DFT results

Compound, Symmetry, Case, Functional, Remark, Result
Ni3Al4, C2/m, -1.6% uniaxial strain along [100], EAM (force field), -, "energy relative to the unstrained cell 1.405 meV/atom; uniaxial stress, positive in tension -1.924 GPa"
trigonal YScInN3, No. 156, shear strain of +1.2% between the [11-20] and [0001] directions, PET-OMat-S (machine-learned potential), -, energy relative to the unstrained cell 0.446 meV/atom; shear stress 0.908 GPa
trigonal Sn5Ge7Si4, No. 156, shear strain of +4.5% between the [1-100] and [11-20] directions, GFN1-xTB (tight binding), -, energy relative to the unstrained cell 3.418 meV/atom; shear stress 0.905 GPa
tetragonal In3AsSb2, No. 119, +0.75% (100) biaxial strain, PBEsol, -, "energy relative to the unstrained cell 0.939 meV/atom; mean in-plane stress, positive in tension 0.641 GPa"
In4PAs3, Cmm2, +3.6% biaxial strain in the (100) plane, r2SCAN+D3(BJ)-ATM, -, "energy relative to the unstrained cell 25.45 meV/atom; mean in-plane stress, positive in tension 3.923 GPa"
monoclinic Ga7AlP3As5, No. 8, uniaxial strain ∥ [001]: +3%, PET-OMAD-S (machine-learned potential), -, "energy relative to the unstrained cell 6.313 meV/atom; uniaxial stress, positive in tension 3.117 GPa"
PdSe2O5, C2/c, "-3% biaxial strain in the (010) plane, other dimensions held", LDA, -, "energy relative to the unstrained cell 9.223 meV/atom; mean in-plane stress, positive in tension -4.436 GPa"
tetragonal PbSnTe2, No. 123, uniaxial strain ∥ [100]: -0.75%, PBEsol, -, "energy relative to the unstrained cell 0.292 meV/atom; uniaxial stress, positive in tension -0.392 GPa"
trigonal W2S3Se, No. 156, +1.2% (0001) biaxial strain, GFN1-xTB (tight binding), -, "energy relative to the unstrained cell 3.489 meV/atom; mean in-plane stress, positive in tension 2.639 GPa"
AlInGa6Sb6As2, Imm2, -0.8% uniaxial strain along [010], PET-OMat-S+D3(BJ) (machine-learned potential), -, "energy relative to the unstrained cell 0.426 meV/atom; uniaxial stress, positive in tension -0.608 GPa"
trigonal TiSnS4, No. 156, uniaxial strain ∥ [11-20]: -0.75%, SevenNet-0+D3(BJ) (machine-learned potential), -, "energy relative to the unstrained cell 0.363 meV/atom; uniaxial stress, positive in tension -0.763 GPa"
hexagonal WMoTe4, No. 187, -1% (0001) biaxial strain, LDA, -, "energy relative to the unstrained cell 2.732 meV/atom; mean in-plane stress, positive in tension -1.773 GPa"
wurtzite GaP, P63mc, -0.75% biaxial strain in the (0001) plane, GFN1-xTB (tight binding), -, "energy relative to the unstrained cell 1.297 meV/atom; mean in-plane stress, positive in tension -1.239 GPa"
Sn2Si3, Imm2, +1.5% shear strain between [100] and [001], GFN1-xTB (tight binding), -, energy relative to the unstrained cell 0.633 meV/atom; shear stress 0.510 GPa
orthorhombic WMoO6, No. 74, "(001)-plane biaxial strain: +3%, cell clamped out of plane", r2SCAN, doubtful, energy relative to the unstrained cell 37.26 meV/atom
TaNb2P3, Fdd2, +4.5% shear strain between [010] and [001], MACE-MPA-0 (machine-learned potential), -, energy relative to the unstrained cell 10.96 meV/atom; shear stress 5.035 GPa
trigonal AlBN2, No. 156, "(0001)-plane biaxial strain: -2.4%, cell clamped out of plane", SevenNet-l3i5 (machine-learned potential), -, "energy relative to the unstrained cell 17.95 meV/atom; mean in-plane stress, positive in tension -15.23 GPa"
w-boron nitride, -, +0.75% (0001) biaxial strain, PBE+D3(BJ), -, "energy relative to the unstrained cell 1.926 meV/atom; mean in-plane stress, positive in tension 7.837 GPa"
trigonal InGaP2, No. 156, uniaxial strain ∥ [0001]: +1.6%, PET-OMat-S+D3(BJ) (machine-learned potential), -, "energy relative to the unstrained cell 2.524 meV/atom; uniaxial stress, positive in tension 2.170 GPa"
cubic MnRh2O4, No. 227, +2.4% (001) biaxial strain, PBEsol, doubtful, energy relative to the unstrained cell 7.876 meV/atom
Ge5SiC2, R3m, -1% biaxial strain in the (0001) plane, PET-MAD-S 1.6 (machine-learned potential), -, "energy relative to the unstrained cell -1.979 meV/atom; mean in-plane stress, positive in tension -2.073 GPa"
monoclinic Ge3SiO8, No. 12, shear strain of +0.75% between the [100] and [010] directions, PET-OMat-S (machine-learned potential), -, energy relative to the unstrained cell 0.245 meV/atom; shear stress 1.122 GPa
orthorhombic VMnAl2B2, No. 38, "(001)-plane biaxial strain: +2%, cell clamped out of plane", PBEsol, doubtful, energy relative to the unstrained cell 10.17 meV/atom
trigonal InGa3Al2As6, No. 156, -0.5% (11-20) biaxial strain, PBEsol, -, "energy relative to the unstrained cell 0.563 meV/atom; mean in-plane stress, positive in tension -0.709 GPa"